First-principles data

C₁₀H₁₈Cu₃N₄O₁₆P₄ [P-1] by r²SCAN+rVV10 => mean Bader charge (N) -1.35 e, mean Bader charge (H) 0.35 e, mean Bader charge (Cu) 1.29 e, mean Bader charge (C) 0.32 e, mean Bader charge (P) 3.63 e, mean Bader charge (O) -1.41 e
AsCaO₂Pa [I4mm] by r²SCAN => mean Bader charge (Ca) 1.54 e, mean Bader charge (Pa) 2.53 e, mean Bader charge (As) -1.48 e, mean Bader charge (O) -1.29 e
AgAuZnZr [F-43m] by r²SCAN => mean Bader charge (Zr) 1.70 e, mean Bader charge (Ag) -0.59 e, mean Bader charge (Au) -1.31 e, mean Bader charge (Zn) 0.21 e
BaCeF₈Na₂ [I-4m2] by r²SCAN => mean Bader charge (Na) 0.92 e, mean Bader charge (Ba) 1.71 e, mean Bader charge (Ce) 2.65 e, mean Bader charge (F) -0.78 e
Cd₂CrF₈Na [Cmmm] by r²SCAN+U => mean Bader charge (Na) 0.91 e, mean Bader charge (Cd) 1.53 e, mean Bader charge (Cr) 2.08 e, mean Bader charge (F) -0.76 e
Fr₂RbTaTe₄ [I-42m] by r²SCAN+rVV10 => mean Bader charge (Fr) 0.77 e, mean Bader charge (Rb) 0.80 e, mean Bader charge (Ta) 1.48 e, mean Bader charge (Te) -0.96 e
BaO₈P₂V [C2/m] by r²SCAN+U => mean Bader charge (Ba) 1.72 e, mean Bader charge (V) 2.33 e, mean Bader charge (P) 3.89 e, mean Bader charge (O) -1.48 e
ScRh8 [I4/mmm] by r²SCAN => mean Bader charge (Sc) 1.59 e, mean Bader charge (Rh) -0.20 e
Br₂Ca₃O₄Te [Amm2] by r²SCAN => mean Bader charge (Ca) 1.60 e, mean Bader charge (Te) 2.30 e, mean Bader charge (Br) -0.83 e, mean Bader charge (O) -1.36 e
K2Co3F8 [C2/m] by r²SCAN+U => mean Bader charge (K) 0.91 e, mean Bader charge (Co) 1.53 e, mean Bader charge (F) -0.80 e
CrCuO₈P₂ [P2₁/m] by r²SCAN+U => mean Bader charge (Cu) 1.36 e, mean Bader charge (Cr) 2.14 e, mean Bader charge (P) 3.87 e, mean Bader charge (O) -1.41 e
SmAsTe [Pnma] by r²SCAN+rVV10 => mean Bader charge (Sm) 1.67 e, mean Bader charge (As) -0.61 e, mean Bader charge (Te) -1.05 e
CdNp₂O₉Rb₃ [P3m1] by r²SCAN+U => mean Bader charge (Rb) 0.86 e, mean Bader charge (Cd) 1.39 e, mean Bader charge (Np) 2.86 e, mean Bader charge (O) -1.07 e
Ac₃Cs₄LaS₈ [R-3m] by r²SCAN+rVV10 => mean Bader charge (Cs) 0.79 e, mean Bader charge (La) 1.94 e, mean Bader charge (Ac) 2.07 e, mean Bader charge (S) -1.41 e
BaCuRh [P-6m2] by r²SCAN => mean Bader charge (Ba) 1.22 e, mean Bader charge (Rh) -0.89 e, mean Bader charge (Cu) -0.33 e
Br₈Cs₂HgSn₃ [R3m] by r²SCAN+rVV10 => mean Bader charge (Cs) 0.86 e, mean Bader charge (Hg) -0.03 e, mean Bader charge (Sn) 1.20 e, mean Bader charge (Br) -0.66 e
Ag₂CuS₄Sb [I-42m] by r²SCAN => mean Bader charge (Ag) 0.44 e, mean Bader charge (Cu) 0.58 e, mean Bader charge (Sb) 1.54 e, mean Bader charge (S) -0.75 e
Br₅Ta [C2/m] by r²SCAN+rVV10 => mean Bader charge (Ta) 2.28 e, mean Bader charge (Br) -0.46 e
Ba5Si4 [C2/m] by r²SCAN => mean Bader charge (Ba) 1.09 e, mean Bader charge (Si) -1.36 e
Fe6Ni5Rh [Cmmm] by r²SCAN => mean Bader charge (Fe) 0.37 e, mean Bader charge (Ni) -0.30 e, mean Bader charge (Rh) -0.72 e
Cs₃F₈MgRb₃ [R-3m] by r²SCAN => mean Bader charge (Cs) 0.90 e, mean Bader charge (Rb) 0.89 e, mean Bader charge (Mg) 1.80 e, mean Bader charge (F) -0.89 e
La₃SnZn₂ [P-3m1] by r²SCAN => mean Bader charge (La) 1.19 e, mean Bader charge (Zn) -0.98 e, mean Bader charge (Sn) -1.61 e
Na3CrV2Te6 [C2/m] by r²SCAN+rVV10 => mean Bader charge (Na) 0.84 e, mean Bader charge (Cr) 1.03 e, mean Bader charge (V) 1.18 e, mean Bader charge (Te) -0.98 e
B₂Fe₅Sc₂V [P4/mbm] by r²SCAN => mean Bader charge (Sc) 1.50 e, mean Bader charge (V) 0.72 e, mean Bader charge (Fe) -0.37 e, mean Bader charge (B) -0.94 e
Ge₆HfV₆ [P6/mmm] by r²SCAN => mean Bader charge (Hf) 1.54 e, mean Bader charge (V) 0.68 e, mean Bader charge (Ge) -0.94 e
Rb2SiTe3 [C2/m] by r²SCAN+rVV10 => mean Bader charge (Rb) 0.80 e, mean Bader charge (Si) 0.97 e, mean Bader charge (Te) -0.86 e
RbRh₃S₅ [C2/m] by r²SCAN => mean Bader charge (Rb) 0.82 e, mean Bader charge (Rh) 0.61 e, mean Bader charge (S) -0.53 e
RuTe₂Ti₆ [P-62m] by r²SCAN => mean Bader charge (Ti) 1.01 e, mean Bader charge (Ru) -2.58 e, mean Bader charge (Te) -1.74 e
sodalite-type ClGa₃Ge₃Na₄O₁₂ by r²SCAN => mean Bader charge (Na) 0.89 e, mean Bader charge (Ga) 1.98 e, mean Bader charge (Ge) 2.49 e, mean Bader charge (O) -1.34 e, mean Bader charge (Cl) -0.87 e
Rb3IF8 [P63mc] by r²SCAN => mean Bader charge (Rb) 0.91 e, mean Bader charge (I) 3.09 e, mean Bader charge (F) -0.73 e
Cr₂NiRh [P4/mmm] by r²SCAN => mean Bader charge (Cr) 0.70 e, mean Bader charge (Ni) -0.46 e, mean Bader charge (Rh) -0.94 e
As₂PSn₂Sr₂ [C2/m] by r²SCAN+rVV10 => mean Bader charge (Sr) 1.46 e, mean Bader charge (Sn) 0.47 e, mean Bader charge (As) -1.22 e, mean Bader charge (P) -1.43 e